First-principles data

Rh(CO) on Al/Rh-terminated RhAl(110) in the presence of preadsorbed AlCl (4.9 × 10¹⁴ cm⁻²) (A = 1.01 nm²) was studied in optB88-vdW//rev-vdW-DF2 (remark: the same calculation in rev-vdW-DF2 missed its lab check on clean surfaces), where its formation energy (reference phases: Rh(s), CH₄(g), H₂O(g), H₂(g)) equals -0.19 eV and its ΔΔE_ads vs. clean surface (positive = weaker binding) equals -1.76 eV.

SiHI₂ on the Si-terminated CoSi₂(111) surface bearing 1.3 N,N′-diisopropylacetamidinate ligands per nm² (1.49 nm² cell, iPr-amd: N,N'-diisopropylacetamidinate) was studied in optB88-vdW//rev-vdW-DF2 (remark: the same calculation in rev-vdW-DF2 missed its lab check on clean surfaces), where its formation energy referenced to gas-phase HI, SiH₄ and H₂ equals -2.57 eV.